compound; space group; system; method; energy of substitution [eV]
zinc aluminate spinel; Fd3̄m, #227; Nb at the Zn position (Nb_Zn), 1 in 8; SevenNet-l3i5 (machine-learned potential); 3.41